[DFT (r2SCAN)] half-Heusler BiErNi: bulk modulus = 86 GPa
[DFT (r2SCAN)] cubic BiCs2I6In (Fm-3m), (111) plane strained biaxially by -1.5%: E_strain = 1.276 meV/atom, average in-plane stress (tensile positive) = -0.262 GPa
[DFT (PBEsol)] δ-AuSn: C13 = 65.83 GPa, C33 = 168.7 GPa, C44 = 28.15 GPa, Poisson's ratio from the Hill-averaged bulk and shear moduli = 0.381, speed of sound (longitudinal, polycrystalline) = 3.233 km/s, polycrystalline transverse sound velocity = 1.417 km/s; vs expt.: Poisson's ratio 0.3 (δ, polycrystal, resonance)
[DFT (r2SCAN)] tetragonal GeMn8 (I4/mmm), at the lattice parameters of Co8Ge: density of states N(E) averaged over approximately EF ± 0.2 eV = 1.079 states/eV per atom
[vdW-DF3-opt1] monoclinic C4TaV2W (C2/m) (remark: doubtful: it includes the strain energy of another functional's geometry): E_f = -0.41 eV per atom
[DFT (PBEsol)] hexagonal Cu5Mo (P-62m): atomic volume = 12.1 Å³/atom
[hybrid DFT (HSE06)] MgCdZn2S4 (R3m): calculated direct band gap = 2.793 eV, harmonic mean of the directional hole effective masses = 0.587 m0
[PET-OMat-S (machine-learned potential)] La3Sc2In2N7 (I4/mmm): wavenumber of the lowest-lying optical phonon at the Brillouin zone centre (negative if imaginary) = -163.4 cm⁻¹
[hybrid DFT (HSE06)] trigonal MgN2Ti (P3m1) (remark: doubtful): harmonic mean of the directional hole effective masses = 0.502 m0
[DFT (PBEsol)] trigonal Cd2O3Sn (P-3m1): E_f = -1.01 eV per atom
[PET-OMAD-S (machine-learned potential)] tetragonal Nb3V5 (P4/mmm): wavenumber of the lowest-lying optical phonon at the Brillouin zone centre (negative if imaginary) = 14.90 cm⁻¹
[DFT (r2SCAN)] tetragonal carbon dioxide (P42/mnm): calculated VBM–CBM gap = 7.14 eV